Calculated properties

Task: estimate the r2SCAN ΔSCF on r2SCAN+rVV10 geometries result for an N atom (in C11H24N3Zr; bonded to H, 2 C and Zr; donating an H bond to O) of reacted ZrCp(NMe2)3 (turned into C11H24N3Zr (with H from the slab, on Hf and O)) on hydroxylated (001) surface of monoclinic HfO2 with 7.6 bridging OH groups per nm² (surface coverage 0.95 nm⁻²) (remark: its lab check passed, but had no case like this; other products may be lower).
Answer: EB(N 1s) (adsorbate-free surface E_vac = 0, calibrated to one experimental line) 405.13 eV